DFT results

Formula; Symmetry; System; Theory; Remark; Result
cubic AuCu4Sn; F-43m, no. 216; Ga dopant on a Sn site (Ga_Sn), substituted fraction x = 1/4; DFT-HSE06; -; N(E) within ~0.4 eV of E_F 0.315 states/eV per atom
tetragonal BaMg4GeSi2; P4/mmm, no. 123; neutral Mg antisite on the Ge site (Mg_Ge), 32-atom simulation cell; DFT-r2SCAN; -; N(E) within ~0.4 eV of E_F 0.213 states/eV per atom
tetragonal V5Ga2Si; I4/mcm, no. 140; -; PBEsol+SOC; -; N(E) within ~0.4 eV of E_F 0.631 states/eV per atom
Ta6CoSn2; P31m; Bi substituting for Sn, 1 in 6; TASK; -; N(E) within ~0.4 eV of E_F 0.521 states/eV per atom
rhombohedral Ni3Cu3S8; R-3m, no. 166; -; HSEsol; -; N(E) within ~0.4 eV of E_F 0.452 states/eV per atom
tetragonal Y3Ru2Ni; P4/mmm, no. 123; neutral missing Ru atom (v_Ru), 24-atom simulation cell; DFT-r2SCAN; -; N(E) within ~0.4 eV of E_F 0.478 states/eV per atom
Ca3Pd2Au; Cmmm; -; DFT-HSE06; -; N(E) within ~0.4 eV of E_F 0.285 states/eV per atom
monoclinic Hf6ZrNbN8; Cm, no. 8; neutral missing N atom (v_N) (site 7 of 8), 48-atom simulation cell; DFT-r2SCAN; doubtful: the cells may differ in a second way, such as a distortion that only some of them made, so their differences needn't come from the stated change; N(E) within ~0.4 eV of E_F 0.304 states/eV per atom
hexagonal SrPd3CuB; P6/mmm, no. 191; neutral missing B atom (v_B), 36-atom simulation cell; DFT-PBEsol; -; N(E) within ~0.4 eV of E_F 0.283 states/eV per atom
orthorhombic TaFeP; Pnma, no. 62; -; AM05; -; N(E) within ~0.4 eV of E_F 0.427 states/eV per atom
Heusler TaCo2Al; -; Ru dopant on a Co site (Ru_Co), substituted fraction x = 1/16; DFT-PBEsol; -; "N(E) within ~0.4 eV of E_F 0.552 states/eV per atom; spin polarization around the Fermi energy -0.09 %; net μ_spin per cell 14.31 μ_B; largest atomic spin magnetic moment 1.060 μ_B"
B20 NiSi; P213; W substituting for Si, 1 in 16; r²SCAN+SOC; -; N(E) within ~0.4 eV of E_F 0.392 states/eV per atom